amorphous Al2O3 with 7.2 OH/nm², reaction O-H* + WCl5 → O-WCl4* + HCl at a full inhibitor layer of aniline (bound by aniline + OH* → C6H6N* + H2O; 4.5 per nm²), less one molecule per cell,, at a gas pressure of 10 Pa, in a 1.11 nm² simulation cell | transition-state theory on rev-vdW-DF2//r2SCAN+rVV10 (remark: not checked against measurements; a surface atom is drawn up, over an unknown barrier; an unconfirmed saddle; one patch of a glass that a learned potential made; the slab has a lower form; with estimated vibrations) | log10 of the first-order rate constant for reaction of the adsorbed species, in s⁻¹, at 400 °C: -1.0
amorphous In-Ga-O with In:Ga = 1:1, O atom (neighbours Ga at 1.89 Å (which has 4 O), In at 2.08 Å (4 O), In at 2.18 Å (5 O); 2.12 Å from the defect) at an O vacancy (charge +2; the missing O was bonded to 2 In and 1 Ga; nearest metals In at 2.2 Å, In at 2.4 Å, Ga at 2.8 Å, Ga at 3.1 Å and Ga at 3.4 Å), 1 eV smearing, energy calibration from the experimental ZnO peak position | LAK with a full core hole on r2SCAN geometries (remark: not checked against measurements; a learned potential made the glass; includes a lasting rearrangement of the glass) | oxygen K-edge photoabsorption cross section at peak 1 of 4: 0.95 Mb | maximum cross-section σ_max of O K-edge absorption peak 2 of 4: 0.66 Mb | O K-edge XANES intensity at the top of peak 3 of 4 (as a cross section): 0.55 Mb | O K-edge absorption cross section at the 4th of 4 peaks: 0.43 Mb
NH2/NH-terminated β-Si3N4(0001) (6.0 NH2 nm⁻², 6.0 NH nm⁻²), band of the antisymmetric Si-N stretch of NH bonded to two Si (one mode per cell) at the reacting site before the step N-H* + MoCl5 → N-MoCl4* + HCl, A_cell = 1.5 nm² | rev-vdW-DF2 (remark: such values missed their lab check in r2SCAN+rVV10; less sure, as it couples to atoms that were held) | harmonic vibrational wavenumber ν̃: 926 cm-1
Hf(NEtMe)4 adsorbed on α-quartz SiO2(0001) with 9.7 geminal silanols per nm², coverage 0.70 per nm², reacted: HfC12H33N4 (with H from the surface, on O), 1 C-H bond opened and 1 N-H bond formed | RPBE-D3//r2SCAN+rVV10 (remark: the same calculation in r2SCAN+rVV10 missed its lab check; other products may be lower) | adsorption energy with surface reaction, referenced to the gas-phase molecule (exothermic negative): -1.74 eV
antipolar orthorhombic (Pbca) HfO2 with La on 3.12% of the cation sites, Sc on 3.12% of the cation sites and compensating vacancies on 1.56% of the O sites, stress-free, one quasi-random Hf30LaScO63 cell | r2SCAN meta-GGA (remark: not checked against measurements) | energy relative to the polar orthorhombic Pca2_1 phase: -15.1 meV per formula unit
interstitial H in amorphous InGaZnO4, charge -1, with H bonded to In at 1.73 Å, Ga at 1.89 Å, and 2.35 Å from the nearest O | r2SCAN meta-GGA (remark: a learned potential made the glass; this method's wavenumbers just missed their lab check) | highest harmonic vibrational frequency of H: 1886 cm-1 | Bader atomic charge of H: -0.40 e
gaseous SiBr3SiBr2 | ωB97M-V//ωB97X-D3(BJ) (remark: not checked against measurements) | adiabatic EA: 3.42 eV
Al-terminated (100) surface of CsCl-type RuAl with one N adatom per supercell, slab supercell with a 142 Å² surface area per side | PBEsol + Boltzmann transport (remark: the same calculation in r2SCAN missed its lab check on pure metals; a wider cell would probably scatter more) | degree of diffuse electron scattering, 1 - p (0 when purely specular): 0.194 | excess resistivity × film thickness per surface, thick-film limit: 1.64 μΩ cm nm | diffuse electron scattering cross section per defect: 25.6 Å² | excess ρ·t over the clean surface for a normalized defect density of 1 nm⁻²: 2.17 μΩ cm nm